Calculated properties

formula  symmetry  case  method  volume per atom [Å^3/atom]
rhombohedral Al1 Ga1 N2  R-3m  at a pressure of 16 GPa  r2SCAN-L  8.4
cubic Au3 Se4 V1  P-43m  (110)-plane biaxial strain: -0.75%  WC  26.6
orthorhombic Al1 Pt1 Sr2  Amm2  -  DFT-HSE06  30.3
tetragonal Al3 Co2 Ta1  P4/mmm  -  DFT-HSE06  12.9